## hexagonal AlInTe₃ [P6₃/mmc]
DFT (PBEsol) results
lowest zone-center optical phonon frequency (negative if imaginary): -85.43 cm⁻¹

## hcp Ru [P63/mmc], -1.5% biaxial strain in the (10-10) plane
GFN1-xTB (tight binding) results
lowest zone-center optical phonon frequency (negative if imaginary): 165.7 cm⁻¹

## MoO₂, 2D sheet
DFT (PBE) results
lowest zone-center optical phonon frequency (negative if imaginary): 455.0 cm⁻¹

## rhombohedral AlIn₃O₆ [R3]
SevenNet-l3i5 (machine-learned potential) results
lowest zone-center optical phonon frequency (negative if imaginary): 129.7 cm⁻¹

## Cu2InGaO4 [P2/m], on the lattice of Cu2InAlO4
DFT (PBEsol) results
lowest zone-center optical phonon frequency (negative if imaginary): 41.87 cm⁻¹

## 2H-GaCuO2 [P63/mmc]
DFT (PBEsol) results
lowest zone-center optical phonon frequency (negative if imaginary): 52.15 cm⁻¹
ε∞ (isotropic average): 6.046
long-wavelength refractive index n∞ averaged over polarisation directions: 2.459

## willemite-II N₄Si₃ [I4̄3d], pressure: 16 GPa
DFT (PBEsol) results
lowest zone-center optical phonon frequency (negative if imaginary): 267.0 cm⁻¹

## rhombohedral Co₈Ti₃W [R3m]
PET-OMat-S (machine-learned potential) results
lowest zone-center optical phonon frequency (negative if imaginary): -66.26 cm⁻¹